[harmonic transition-state theory on optB88-vdW//rev-vdW-DF2] reaction Ru(chd)(CO)* → Ru(chd)* + CO* on Ru(10-15), chd: 1,3-cyclohexadiene (remark: the same calculation in rev-vdW-DF2 missed its lab check on barriers): log10 of the forward rate coefficient in s⁻¹ at 200 °C = 13.0, log10 of the forward rate coefficient in s⁻¹ at 300 °C = 13.1, log10 of the forward rate coefficient in s⁻¹ at 400 °C = 13.1, log10 of the backward rate constant in site⁻¹ s⁻¹ at 300 °C and unit coverages = 10.5